Computed values

A Zn atom (bonded to 3 O; to 4 O without the defect; 2.55 Å from the defect) at interstitial H (charge -1; as a hydroxyl; nearest metals Ga at 2.3 Å, Zn at 2.6 Å, In at 2.8 Å, In at 2.8 Å and Zn at 2.9 Å) in low-density amorphous InGaZnO4 (5.53 g/cm³) was studied in r2SCAN (remark: such values missed their lab check; a learned potential made the glass; it may ionize in a larger cell; metals trap two of the electrons, and in HSE06 such forms are almost never as stable as charge +1; includes a lasting rearrangement of the glass; the sign means little, as η is near 1), where its C_Q (e²qQ/h) of ⁶⁷Zn equals 44.3 MHz and its ηQ equals 0.97.